Simulation summary

r2SCAN+rVV10 predicts that Rb₂FeGaSe₄ (No. 70) has a principal component of the electric field gradient at the gallium site of -1.00 ×10²¹ V/m², a gallium electric field gradient (EFG) asymmetry parameter of 0.10, a size of the Ga NMR quadrupolar coupling CQ of 4.13 MHz, a highest pure quadrupole resonance frequency of gallium of 2.07 MHz, a principal component of the electric field gradient at the selenium site of 17.7 ×10²¹ V/m² and a selenium electric field gradient (EFG) asymmetry parameter of 0.76.

DFT-r2SCAN predicts that Ni₃Al₅ (No. 15) has a spectral width of the hyperbolic regime of 0.00 eV and an interband ε2 averaged over 800–2500 nm of 32.

DFT-r2SCAN predicts that Sr₂Au₇Zn (No. 115) has a real dielectric function ε1(633 nm) of -9.6 and an imaginary dielectric function ε2(633 nm) of 9.3.

DFT-HSE06 gives Mg₂CrTaO₆ (No. 11) a theoretical VBM–CBM gap of 3.94 eV.